Calculated properties

With PBE+D3(BJ), we obtain for V2SSe3 (P3m1) (on the lattice of Mo2SSe3) an electronic density of states near the Fermi level (within about 0.2 eV) of 0.378 states/eV per atom, a DOS spin polarization near EF of -17.85 % and a maximum local spin moment of 0.824 μB.

With PW91, we obtain for ScAuTe2 (R3m) an electronic density of states near the Fermi level (within about 0.2 eV) of 0.432 states/eV per atom and a mean Fermi speed of 2.393 10⁵ m/s.

With PW91, we obtain for SnSrRu2O6 (Imm2) an electronic density of states near the Fermi level (within about 0.2 eV) of 0.595 states/eV per atom, a DOS spin polarization near EF of -36.49 % and a maximum local spin moment of 0.826 μB.

Calculations on Al3Sn (P63/mmc) (on the lattice of Ti3Sn) with LDA (VWN) yield an electronic density of states near the Fermi level (within about 0.2 eV) of 0.443 states/eV per atom.